{"compound": "GdS6ScY2", "space_group": "C2/m, no. 12", "method": "r²SCAN", "hole mass (harmonic mean over directions) [m_e]": 0.763, "largest spin moment on one atom [μB]": 6.763}
{"compound": "C12F8N4O2", "space_group": "C2/m, no. 12", "method": "rVV10", "remark": "doubtful", "hole mass (harmonic mean over directions) [m_e]": 4.269}
{"compound": "CdPb3S4", "space_group": "Amm2, no. 38", "method": "r²SCAN+rVV10", "hole mass (harmonic mean over directions) [m_e]": 0.250}
{"compound": "BaHfSb2O8", "space_group": "C2/m", "system": "+1.5% biaxial strain in the (001) plane", "method": "LMBJ", "remark": "doubtful", "hole mass (harmonic mean over directions) [m_e]": 7.369}
{"compound": "strontium lanthanum gallate (SrLaGaO4)", "space_group": "I4mm, no. 107", "method": "TPSS", "hole mass (harmonic mean over directions) [m_e]": 2.475}
{"compound": "BO2SeY", "space_group": "Cmc2_1, no. 36", "system": "uniaxial [010] strain of -1.2%", "method": "AM05", "remark": "doubtful", "hole mass (harmonic mean over directions) [m_e]": 0.706}
{"compound": "K2TeAt6", "space_group": "I4/m", "method": "PBEsol", "remark": "doubtful", "hole mass (harmonic mean over directions) [m_e]": 0.391}
{"compound": "CdS2Se3Zn4", "space_group": "Imm2, no. 44", "system": "(100) in-plane biaxial strain of -3%, no out-of-plane cell relaxation", "method": "PBEsol+D3(BJ)", "hole mass (harmonic mean over directions) [m_e]": 0.299, "energy relative to the unstrained cell [meV/atom]": 22.30, "mean in-plane stress, positive in tension [GPa]": -6.008}
{"compound": "Li2GeF6", "space_group": "P321", "method": "HISS", "remark": "doubtful", "hole mass (harmonic mean over directions) [m_e]": 5.005}
{"compound": "PtS6SnTi", "space_group": "R3, no. 146", "system": "(0001) in-plane biaxial strain of +2%, no out-of-plane cell relaxation", "method": "rev-vdW-DF2", "hole mass (harmonic mean over directions) [m_e]": 1.034, "energy relative to the unstrained cell [meV/atom]": 6.932, "mean in-plane stress, positive in tension [GPa]": 2.768}
{"compound": "C18H10Cl2O2S2", "space_group": "P2_1/c, no. 14", "method": "r²SCAN+D4", "hole mass (harmonic mean over directions) [m_e]": 2.791}
{"compound": "Cl2F3ISi", "space_group": "Cmce, no. 64", "method": "r²SCAN+D3(BJ)", "hole mass (harmonic mean over directions) [m_e]": 1.411}
{"compound": "Bi2MgO4", "space_group": "C2/m, no. 12", "system": "using the CdBi2O4 cell parameters", "method": "r²SCAN", "remark": "doubtful", "hole mass (harmonic mean over directions) [m_e]": 1.301}
{"compound": "ilmenite-type ZnTiO3", "space_group": "R-3", "system": "+3% biaxial strain in the (0001) plane", "method": "mBJ", "hole mass (harmonic mean over directions) [m_e]": 2.132}
{"compound": "Cd4S3Se2Zn", "space_group": "R3m, no. 160", "method": "PBEsol", "hole mass (harmonic mean over directions) [m_e]": 0.275}
{"compound": "KTlAu2I4", "space_group": "I222", "method": "LDA", "hole mass (harmonic mean over directions) [m_e]": 3.275}
{"compound": "ZnSe", "space_group": "P42/mnm", "system": "+1.5% biaxial strain in the (100) plane", "method": "GLLB-SC", "hole mass (harmonic mean over directions) [m_e]": 0.379, "measured": "unstrained ZnSe (phase not stated): hole mass 0.6 m_e (300 K, zincblende and wurtzite not distinguished)"}
{"compound": "GeNiTi half-Heusler", "system": "+2.4% strain along [111], no Poisson relaxation", "method": "SCAN", "hole mass (harmonic mean over directions) [m_e]": 0.799, "energy relative to the unstrained cell [meV/atom]": 7.425, "uniaxial stress, positive in tension [GPa]": 6.749}
{"compound": "AgAuK2Te2", "space_group": "C2/m, no. 12", "method": "r²SCAN", "hole mass (harmonic mean over directions) [m_e]": 0.679}
{"compound": "AgCuRb2Te2", "space_group": "P-6m2, no. 187", "system": "using the K2AgCuTe2 cell parameters", "method": "PBEsol", "hole mass (harmonic mean over directions) [m_e]": 0.146, "shear modulus (Hill average) [GPa]": 21.00, "Young's modulus (Hill average) [GPa]": 53.26, "elastic constant C11 [GPa]": 90.77, "elastic constant C12 [GPa]": 41.48}
{"compound": "BrI", "space_group": "Cmcm", "system": "-1% biaxial strain in the (001) plane", "method": "HSE06+D3", "remark": "doubtful", "hole mass (harmonic mean over directions) [m_e]": 1.443}
{"compound": "Au2PRbSe4", "space_group": "I222, no. 23", "method": "r²SCAN+SOC", "hole mass (harmonic mean over directions) [m_e]": 0.708}
{"compound": "InAl4Sb4As", "space_group": "I-4", "method": "rSCAN", "hole mass (harmonic mean over directions) [m_e]": 0.195}
{"compound": "In2N5Sc2Y", "space_group": "R3m, no. 160", "system": "+2.25% strain along [0001], no Poisson relaxation", "method": "r²SCAN", "hole mass (harmonic mean over directions) [m_e]": 0.438, "energy relative to the unstrained cell [meV/atom]": 6.761, "uniaxial stress, positive in tension [GPa]": 8.006}
{"compound": "C6H8N2O2Se", "space_group": "P2_1/c, no. 14", "system": "using the C6H8N2O2S cell parameters", "method": "rVV10", "hole mass (harmonic mean over directions) [m_e]": 3.962}
{"compound": "CsAgF6", "space_group": "R-3", "method": "r²SCAN+rVV10+SOC", "remark": "doubtful", "hole mass (harmonic mean over directions) [m_e]": 4.689}
{"compound": "β-magnesium pyrovanadate", "system": "uniaxial [010] strain of -0.5%", "method": "PBEsol", "remark": "doubtful", "hole mass (harmonic mean over directions) [m_e]": 2.454}
{"compound": "Be3HgSe4", "space_group": "P-43m", "method": "r²SCAN", "hole mass (harmonic mean over directions) [m_e]": 0.381, "shear modulus (Hill average) [GPa]": 34.61, "Young's modulus (Hill average) [GPa]": 89.30, "elastic constant C11 [GPa]": 106.3, "elastic constant C12 [GPa]": 53.30}
{"compound": "CdLi4N2", "space_group": "C2/m, no. 12", "system": "(0001) in-plane biaxial strain of +1.2%", "method": "LDA", "hole mass (harmonic mean over directions) [m_e]": 1.169, "energy relative to the unstrained cell [meV/atom]": 1.393, "mean in-plane stress, positive in tension [GPa]": 1.729}
{"compound": "BaO12Sc2Te4", "space_group": "P-1, no. 2", "method": "r²SCAN", "remark": "doubtful", "hole mass (harmonic mean over directions) [m_e]": 1.641}
{"compound": "Li2PbNb2O7", "space_group": "I4/mmm", "method": "PBEsol", "hole mass (harmonic mean over directions) [m_e]": 1.019}
{"compound": "Br5Na3Rb2", "space_group": "C2/m, no. 12", "method": "PBEsol", "hole mass (harmonic mean over directions) [m_e]": 1.240}